We ran r²SCAN+rVV10 with HSE06 band edges on P21/c As2S3(010) on Imma Zn2SnO4(010) [spinel (110)] and found that its valence offset (film less substrate) is 0.933 eV and its conduction offset (film less substrate) is 0.822 eV.

When SnS$_{2}$(0001) [P$\bar{3}$m1] on top of InSe(0001) [R3m] is calculated with r²SCAN+rVV10 with HSE06 band edges, the valence offset (film less substrate) is -1.46 eV and the conduction offset (film less substrate) is -0.300 eV.

When AlAs(110) [F$\bar{4}$3m] on top of CuGaSe$_{2}$(110) [I$\bar{4}$2d] is calculated with r²SCAN+rVV10 with HSE06 band edges, the valence offset (film less substrate) is -0.118 eV and the conduction offset (film less substrate) is 0.498 eV.

When KF(100) [Fm$\bar{3}$m] on top of AlGaN$_{2}$(010) [Pmc2$_{1}$] [wurtzite (10-10)], coincidence cell 2 is calculated with r²SCAN+rVV10 with HSE06 band edges, the valence offset (film less substrate) is -3.71 eV and the conduction offset (film less substrate) is 0.303 eV.

When Fm-3m K2O(111) on R-3m RbTmO2(0001), fit 2 is calculated with r²SCAN+rVV10 with HSE06 band edges (remark: 4f levels left out), the valence offset (film less substrate) is 0.929 eV and the conduction offset (film less substrate) is -0.972 eV.

We ran r²SCAN+rVV10 with HSE06 band edges on BaTiO$_{3}$(100) [Amm2] on top of Ba$_{3}$In$_{2}$O$_{6}$(001) [I4/mmm] and found that its valence offset (film less substrate) is -0.352 eV and its conduction offset (film less substrate) is 1.05 eV.

We ran r²SCAN+rVV10 with HSE06 band edges on Pnma LaScO3(100) on Pnma LaInO3(100) and found that its valence offset (film less substrate) is -0.195 eV and its conduction offset (film less substrate) is 1.29 eV.

We ran r²SCAN+rVV10 with HSE06 band edges on P63mc CdBr2(0001) [4H polytype] on P63/mmc YSF(0001) and found that its valence offset (film less substrate) is -1.28 eV and its conduction offset (film less substrate) is -0.928 eV.

When P42/mnm SnO2(110) on C2/m In2Ge2O7(010) is calculated with r²SCAN+rVV10 with HSE06 band edges, the valence offset (film less substrate) is -0.196 eV and the conduction offset (film less substrate) is -1.22 eV.

When LiF(100) [Fm$\bar{3}$m] on top of Ca$_{3}$WO$_{6}$(001) [P2$_{1}$/c] is calculated with r²SCAN+rVV10 with HSE06 band edges, the valence offset (film less substrate) is -2.81 eV and the conduction offset (film less substrate) is 4.42 eV.

We ran r²SCAN+rVV10 with HSE06 band edges on PbF$_{2}$(111) [Fm$\bar{3}$m] on top of MnTe(0001) [P6$_{3}$/mmc] and found that its valence offset (film less substrate) is -4.12 eV and its conduction offset (film less substrate) is 0.240 eV.

We ran r²SCAN+rVV10 with HSE06 band edges on F-43m ZnSe(110) on Fd-3m ZnAl2S4(110) and found that its valence offset (film less substrate) is 0.898 eV and its conduction offset (film less substrate) is -0.173 eV.